When the Ni(CO)2⁺ + PF3⁻ channel in the electron-impact ion-pair dissociation of gas-phase Ni(CO)2(PF3) is calculated with B2GP-PLYP-D3(BJ)//ωB97X-D3(BJ) (remark: not checked against measurements; the double hybrid and the other functionals disagree), the thermochemical threshold at 0 K is 10.87 eV. We ran B2GP-PLYP-D3(BJ)//ωB97X-D3(BJ) on the gas-phase dissociative ionization e⁻ + ZnCpMe → ZnMe⁺ + Cp + 2 e⁻ (remark: not checked against measurements) and found that its thermochemical threshold at 0 K is 10.33 eV. We ran B2GP-PLYP-D3(BJ)//ωB97X-D3(BJ) on the gas-phase dissociative ionization e⁻ + BH3(SMe2) → BH2(SMe2) + H⁺ + 2 e⁻ (remark: not checked against measurements) and found that its thermochemical threshold at 0 K is 17.52 eV. We ran B2GP-PLYP-D3(BJ)//ωB97X-D3(BJ) on the gas-phase DEA reaction WOCl2 + e⁻ → WOCl + Cl⁻ (remark: not checked against measurements; a ground state's spin is unsure) and found that its thermochemical threshold at 0 K is 1.20 eV. When the CFBr + Cl⁺ + 2e⁻ channel in the electron ionization of gas-phase CFClBr is calculated with r²SCAN-D4//ωB97X-D3(BJ) (remark: not checked against measurements), the thermochemical threshold at 0 K is 15.86 eV. We ran B2GP-PLYP-D3(BJ)//ωB97X-D3(BJ) on the gas-phase dissociative ionization e⁻ + AlMe(O2CH) → AlMe + O2CH⁺ (rearranged) + 2 e⁻ (remark: not checked against measurements) and found that its thermochemical threshold at 0 K is 11.71 eV. We ran ωB97M-V//ωB97X-D3(BJ) on e + Ir(CO) → CO+ + Ir- + e (ion-pair production, gas phase) (remark: not checked against measurements) and found that its thermochemical threshold at 0 K is 15.30 eV. When the gas-phase ion-pair formation e⁻ + GeF2Cl2 → GeFCl2⁺ + F⁻ + e⁻ is calculated with r²SCAN-D4//ωB97X-D3(BJ) (remark: not checked against measurements), the thermochemical threshold at 0 K is 10.77 eV. We ran PBE0-D3(BJ)//ωB97X-D3(BJ) on the gas-phase dissociative ionization e⁻ + CoCp(CO)(PH3) → CoCp(CO) + PH3⁺ + 2 e⁻ (remark: not checked against measurements; the double hybrid and the other functionals disagree) and found that its thermochemical threshold at 0 K is 10.55 eV. We ran B2GP-PLYP-D3(BJ)//ωB97X-D3(BJ) on the SbCl4 + Cl⁺ + 2e⁻ channel in the electron ionization of gas-phase SbCl5 (remark: not checked against measurements) and found that its thermochemical threshold at 0 K is 15.25 eV. When the gas-phase dissociative ionization e⁻ + GeCl3(OMe) → GeCl3⁺ + OCH3 + 2 e⁻ is calculated with B2GP-PLYP-D3(BJ)//ωB97X-D3(BJ) (remark: not checked against measurements), the thermochemical threshold at 0 K is 12.16 eV. We ran ωB97M-V//ωB97X-D3(BJ) on the P(OH) + O⁺ + 2e⁻ channel in the electron ionization of gas-phase PO(OH) (remark: not checked against measurements; unsure, as CCSD(T) disagrees) and found that its thermochemical threshold at 0 K is 21.00 eV. We ran B2GP-PLYP-D3(BJ)//ωB97X-D3(BJ) on the process e⁻ + GeF(NH2)2 → GeF(NH2)⁻ + NH2 (DEA, gas phase) (remark: not checked against measurements) and found that its thermochemical threshold at 0 K is 1.27 eV. When the gas-phase ion-pair formation e⁻ + PdCp(OH) → Pd(OH)⁻ + Cp⁺ + e⁻ is calculated with B2GP-PLYP-D3(BJ)//ωB97X-D3(BJ) (remark: not checked against measurements; a ground state's spin is unsure), the thermochemical threshold at 0 K is 9.03 eV. When the gas-phase dissociative ionization e⁻ + SiCl2(OMe) → SiCl(OMe)⁺ + Cl + 2 e⁻ is calculated with r²SCAN-D4//ωB97X-D3(BJ) (remark: not checked against measurements), the thermochemical threshold at 0 K is 11.84 eV. We ran CCSD(T)//ωB97X-D3(BJ) on the gas-phase dissociative electron attachment e⁻ + BH(OMe)2 → BH(OMe) + OCH3⁻ (remark: not checked against measurements) and found that its thermochemical threshold at 0 K is 4.31 eV. We ran B2GP-PLYP-D3(BJ)//ωB97X-D3(BJ) on the gas-phase dissociative ionization e⁻ + Al(O)H → AlH⁺ + O + 2 e⁻ (remark: not checked against measurements) and found that its thermochemical threshold at 0 K is 13.37 eV. When the gas-phase ion-pair formation e⁻ + Nb(NMe2)5 → Nb(NMe2)4⁺ + NMe2⁻ + e⁻ is calculated with PBE0-D3(BJ)//ωB97X-D3(BJ) (remark: not checked against measurements), the thermochemical threshold at 0 K is 6.44 eV. We ran r²SCAN-D4//ωB97X-D3(BJ) on the gas-phase ion-pair formation e⁻ + Rh(acac)(C4H6) → Rh(acac)⁻ + 1,3-C4H6⁺ + e⁻ (acac: acetylacetonato, ligand: butadiene) (remark: not checked against measurements; a ground state's spin is unsure) and found that its thermochemical threshold at 0 K is 11.25 eV. When the gas-phase dissociative ionization e⁻ + MoF5(SMe) → MoF4(SMe) + F⁺ + 2 e⁻ is calculated with r²SCAN-D4//ωB97X-D3(BJ) (remark: not checked against measurements), the thermochemical threshold at 0 K is 21.03 eV. We ran PBE0-D3(BJ)//ωB97X-D3(BJ) on the gas-phase dissociative ionization e⁻ + Ru(EtCp)Et(CO)2 → Ru(EtCp)(CO)2 + C2H5⁺ + 2 e⁻ (remark: not checked against measurements) and found that its thermochemical threshold at 0 K is 10.27 eV. We ran r²SCAN-D4//ωB97X-D3(BJ) on the gas-phase ion-pair formation e⁻ + MoOS2 → MoS2⁺ + O⁻ + e⁻ (remark: not checked against measurements; the double hybrid and the other functionals disagree) and found that its thermochemical threshold at 0 K is 12.66 eV. When the gas-phase dissociative ionization e⁻ + ZnCl(NC4H8) → Zn(NC4H8)⁺ + Cl + 2 e⁻ (ligand: pyrrolidino) is calculated with B2GP-PLYP-D3(BJ)//ωB97X-D3(BJ) (remark: not checked against measurements), the thermochemical threshold at 0 K is 11.54 eV. We ran B2GP-PLYP-D3(BJ)//ωB97X-D3(BJ) on the gas-phase DEA reaction SnOI2 + e⁻ → SnI2 + O⁻ (remark: not checked against measurements) and found that its thermochemical threshold at 0 K is 1.18 eV. When the dipolar dissociation (DD) channel e⁻ + RuI(CO)2 → I⁻ + [Ru(CO)2]⁺ + e⁻ (gas phase) is calculated with r²SCAN-D4//ωB97X-D3(BJ) (remark: not checked against measurements), the thermochemical threshold at 0 K is 7.54 eV. When the gas-phase ion-pair formation e⁻ + SiCl2(OMe2) → SiCl2⁻ + Me2O⁺ + e⁻ is calculated with CCSD(T)//ωB97X-D3(BJ) (remark: not checked against measurements), the thermochemical threshold at 0 K is 9.42 eV. We ran PBE0-D3(BJ)//ωB97X-D3(BJ) on the process e⁻ + SnH2(NH2) → SnH2⁻ + NH2 (DEA, gas phase) (remark: not checked against measurements) and found that its thermochemical threshold at 0 K is 0.87 eV. We ran PBE0-D3(BJ)//ωB97X-D3(BJ) on the gas-phase dissociative electron attachment e⁻ + Sb(OEt)2 → Sb(OEt)⁻ + OEt (remark: not checked against measurements; a structure keeps a stray imaginary mode) and found that its thermochemical threshold at 0 K is 1.55 eV. When the process e⁻ + GaO(OH) → GaO⁻ + OH (DEA, gas phase) is calculated with r²SCAN-D4//ωB97X-D3(BJ) (remark: not checked against measurements), the thermochemical threshold at 0 K is 1.21 eV. When the gas-phase dissociative electron attachment e⁻ + APTES → CH3CH2OSi(OCH2CH3)CH2CH2CH2NH2⁻ + OEt (parent molecule: (3-aminopropyl)triethoxysilane) is calculated with ωB97M-V//ωB97X-D3(BJ) (remark: not checked against measurements; a structure keeps a stray imaginary mode), the thermochemical threshold at 0 K is 3.82 eV. We ran B2GP-PLYP-D3(BJ)//ωB97X-D3(BJ) on the gas-phase dissociative electron attachment e⁻ + Zr(NMe2)(OH)3 → Zr(OH)3 + NMe2⁻ (remark: not checked against measurements) and found that its thermochemical threshold at 0 K is 3.28 eV. We ran r²SCAN-D4//ωB97X-D3(BJ) on the gas-phase ion-pair formation e⁻ + CoH(CO)3 → Co(CO)3⁺ + H⁻ + e⁻ (remark: not checked against measurements) and found that its thermochemical threshold at 0 K is 9.50 eV.